| Crystal | Space group | Case | Method | Remark | Result |
|---|---|---|---|---|---|
| AlN | P6₃mc, no. 186 | ordered alloy with gallium at a site fraction x = 1/8 on the aluminum sublattice, wurtzite, charge-neutral Al₇GaN₈ supercell, space group P3m1, uniaxial tension along [0001], other stress components relaxed | r2SCAN | - | true axial stress σ_t under 15% tensile strain 41.4 GPa; true axial stress σ_t under 16.2% tensile strain 41.0 GPa; true axial stress σ_t under 17.5% tensile strain 39.5 GPa |
| free-standing θ-Al₂O₃(001) slab (C2/m) with 3 cation layers | - | indexing cell: 11.8 × 2.9 × 5.6 Å, adsorbates: none | r2SCAN+rVV10 | not checked against measurements | σ_surf along the 2.90 Å cell vector (tension-positive convention) -0.10 N/m; τ_⊥ (surface stress normal to the 2.90 Å cell edge, tension positive) 2.60 N/m; absolute value of the shear surface stress τ_xy with x parallel to the 2.90 Å lattice vector 1.31 N/m |
| gas-phase reaction BCl3 + H2O → BCl2(OH) + HCl | - | - | r2SCAN-D4//PBE0-D3(BJ) | - | reaction enthalpy change, ΔH_rxn (298 K) -56.5 kJ/mol |
| α-quartz SiO2 | P3221 | P on Si's site next to a vacancy of O, charge +1, C1 symmetry, atom: the defect's P, with 3 O and 1 Si as neighbours | r2SCAN | - | ω_E (stiffest axis, all other atoms clamped) 682 cm-1; middle principal Einstein frequency of the atom with the rest of the lattice held fixed 676 cm-1; Einstein-oscillator wavenumber ν̃_E for one atom vibrating along its axis of smallest force constant in an otherwise rigid lattice 601 cm-1 |
| a-InGaZnO (In:Ga:Zn = 2:2:1) | - | O atom (bonded to 3 In and 1 Ga; 3.75 Å from the defect) at interstitial H (charge +1; as a hydroxyl; nearest metals Ga at 2.4 Å, Zn at 2.6 Å, In at 2.7 Å, Ga at 2.8 Å and In at 2.9 Å) | LAK on r2SCAN geometries | such values missed their lab check; a learned potential made the glass | NQCC C_Q for ¹⁷O -1.97 MHz |
| the reaction NH* → H* + N* on Si-terminated IrSi(011) (axes b < a < c) | - | - | optB88-vdW//rev-vdW-DF2 | not checked against measurements | energy change of the surface reaction, each species adsorbed on its own 0.67 eV |
| SrNiSn₃ | I4mm, no. 107 | r2SCAN-relaxed structure | LAK | - | product of bulk resistivity and electron mean free path for current along a, with constant mean free path 18.7 ×10⁻¹⁶ Ω m²; ρλ along the c axis at constant λ 23.8 ×10⁻¹⁶ Ω m²; constant-mean-free-path ρλ (harmonic mean over the three principal axes) 20.1 ×10⁻¹⁶ Ω m² |
| C-doped Σ9 (114)[11̄0] symmetric tilt grain boundary in bcc W | - | interstitial, 1.17 solute atoms/nm² | r2SCAN + Landauer transport | this method missed its lab check on pure metals' clean boundaries; may not be converged | RA_doped − RA_clean 0 fΩ m²; areal resistance 1.32 fΩ m²; electron reflection coefficient R (mean) 53.4 %; G/A (Landauer) 0.4048 ×10¹⁵ S/m² |
| amorphous HfO₂ with 6.7 OH/nm² | - | reaction [C4H12NSi]* + Ru(tmm)(CO)3 → [C4H12NSi]Ru(tmm)(CO)2* + CO (Ru(tmm)(CO)3 = tricarbonyl(trimethylenemethane)ruthenium) at a full inhibitor layer of bis(dimethylamino)dimethylsilane (bound by SiMe2(NMe2)2 + H* → SiC4H12N* + C2H7N; 1.7 per nm²), 1.19 nm² supercell, gas pressure 10 Pa | transition-state theory on optB88-vdW//r2SCAN+rVV10 | not checked against measurements; an unconfirmed saddle; one patch of a glass that a learned potential made; with estimated vibrations | common logarithm of the forward reaction rate coefficient (per second, from the adsorbed state) at 250 °C -5.7 |
| AbA/BaB/AcA/CaC-stacked 4-layer WS₂ | - | stacking notation starts at the bottom, capitals mark anions | r2SCAN+rVV10 | not checked against measurements | interlayer binding energy E_b per interface 22.48 meV/Å²; out-of-plane potential difference (top minus bottom, in vacuum) -54.8 mV; out-of-plane polarization P_2D (positive upward) -0.485 pC/m |
| CoBe12 | I4/mmm | r2SCAN structure | LAK + Boltzmann transport with a constant mean free path | not checked against measurements | transverse ordinary magnetoresistance Δρ/ρ_0 (three-axis mean, B × mean free path = 100 T·nm) 0.88 %; transverse ordinary magnetoresistance Δρ/ρ_0 (three-axis mean, B × mean free path = 1000 T·nm) 25 %; orbital magnetoresistance with field parallel to current (average of three axes, B times mean free path = 100 T nm) 0.31 %; orbital magnetoresistance with field parallel to current (average of three axes, B times mean free path = 1000 T nm) 4.2 % |
| low-density a-InGaZnO₄ (ρ = 5.24 g/cm³) | - | Ga atom (bonded to 4 O; 2.43 Å from the defect) at interstitial H (charge +1; as a hydroxyl; nearest metals Ga at 2.4 Å, Zn at 2.5 Å, In at 2.9 Å, Zn at 2.9 Å and Zn at 3.0 Å) | HSE06 on r2SCAN geometries | such values missed their lab check; a learned potential made the glass; includes a lasting rearrangement of the glass | ⁷¹Ga NMR quadrupolar coupling parameter C_Q 20.5 MHz |